Formula  Theory  ΔHf [eV per atom]
beta-CsBiS2  r2SCAN+rVV10  -0.91